LDA on r2SCAN+rVV10 geometries predicts that a shorted capacitor of wurtzite Al0.67Sc0.33N (0001) between Ti-ended TiN(111) electrodes (8 cation planes thick, ordered alloy with zigzag chains of the rarer cation, rock-salt TiN strained to fit the film, single domain, with Ga in place of all the outermost cations at its top interface) (remark: not checked against measurements; the electrode is strained by up to 5.6%; an interface reacted; carriers spilled into the film in r2SCAN+rVV10, so barriers and fields reflect a pinned band edge, not the interface; such voltages were far off in lab checks, mostly with the wrong sign) has a built-in voltage (top electron barrier minus bottom, at zero displacement field) of -1.05 V. PBEsol on r2SCAN+rVV10 geometries gives an MFM capacitor at V = 0 (film: Pca21 Hf0.5Zr0.5O2 (001), both electrodes: Mo (110)) (8 cation monolayers, chemically ordered alloy, epitaxially strained bcc Mo, ideal abrupt monodomain, nonpolar reference cubic fluorite, Al substituted for the electrode metal in the plane next to the film at the top interface) (remark: not checked against measurements; an electrode reconstructed; such voltages were far off in lab checks, mostly with the wrong sign) a built-in voltage (top electron barrier minus bottom, at zero displacement field) of -0.54 V. LDA on r2SCAN+rVV10 geometries predicts that a zero-bias junction of FE ZrO2(001) (Pca2_1) with Ti-terminated TiN(111) on both sides (8 cation planes thick, rock-salt TiN strained to fit the film, abrupt single-domain model, polarization counted from cubic fluorite, with 1/2 N added for each outermost cation at its top interface) (remark: not checked against measurements; a band edge is near the Fermi level in r2SCAN+rVV10, so carriers may spill into the film; electrons in the film probably pin an interface's barrier; such voltages were far off in lab checks, mostly with the wrong sign) has a built-in voltage (top electron barrier minus bottom, at zero displacement field) of 0.11 V. TASK on r2SCAN+rVV10 geometries gives a wurtzite Al0.67Sc0.33N (0001) film on a W(110) bottom contact and under an Al(111) top contact, electrodes shorted (8 cation planes thick, ordered alloy with zigzag chains of the rarer cation, bcc W and fcc Al strained to fit the film, abrupt single-domain model) (remark: not checked against measurements; an electrode reconstructed; such voltages were far off in lab checks, mostly with the wrong sign) a built-in voltage (top electron barrier minus bottom, at zero displacement field) of -0.12 V.